First-principles data

| Formula | Space group | Case | Method | HSE06 electron effective mass along the lightest direction without SOC [m0] | m_e* (HSE06 w/o SOC, heaviest direction) [m0] | Assured DOS mass m_d* for electrons from non-SOC HSE06 [m0] | Fermi-surface complexity factor for electrons from the HSE06 hybrid functional neglecting spin-orbit interaction | Assured N_v*K* for electrons (HSE06 w/o SOC) | Smallest same-k energy spacing of the first and second conduction bands near the band edge in HSE06 without spin-orbit interaction [eV] |
|---|---|---|---|---|---|---|---|---|---|
| tetragonal CuTeBr | P4₁22 | carriers: electrons | HSE | 0.48 | 0.50 | 1.52 | 5.5 | 5.5 | 0.00 |
| sillenite TiBi₁₂O₂₀ | - | carriers: electrons | HSE | 0.75 | 0.75 | 1.61 | 3.1 | 3.1 | 0.00 |